First-principles data

Ag6Zn6Bi (space group #71) / r²SCAN / density of electronic states at εF: 0.26 per eV per atom
Ti3Nb13 (space group #38) / r²SCAN / density of electronic states at εF: 1.50 per eV per atom
Pd4Au2Ga (space group #1) / r²SCAN / density of electronic states at εF: 0.33 per eV per atom
PtIn2Bi2Se2 (space group #12) / r2SCAN+rVV10 / density of electronic states at εF: 0.34 per eV per atom
Li3Ba2MgBi4 (space group #115) / r2SCAN+rVV10 / density of electronic states at εF: 0.081 per eV per atom
Ta3V4Sn (space group #123) / r²SCAN / density of electronic states at εF: 0.61 per eV per atom
La2Pd9Bi (space group P4/mmm) / r²SCAN / density of electronic states at εF: 0.25 per eV per atom
MgGa5 (space group #65) / r²SCAN / density of electronic states at εF: 0.36 per eV per atom
HfTaB2 (space group Amm2) / r²SCAN / density of electronic states at εF: 0.30 per eV per atom
Ba3Si2N2 (space group #11) / r2SCAN+rVV10 / density of electronic states at εF: 0.21 per eV per atom
Hf2ZrPd3 (space group #123) / r²SCAN / density of electronic states at εF: 0.78 per eV per atom
Au2Zn (space group #71) / r²SCAN / density of electronic states at εF: 0.25 per eV per atom
Ni6Pd5Pt (space group #71) / r²SCAN / density of electronic states at εF: 1.23 per eV per atom
Sc2Pt2Sn (space group #15) / r²SCAN / density of electronic states at εF: 0.49 per eV per atom
La5Cu2Zn (space group #140) / r²SCAN / density of electronic states at εF: 0.96 per eV per atom
AgIrCl2F4 (space group #12) / r²SCAN / density of electronic states at εF: 0.38 per eV per atom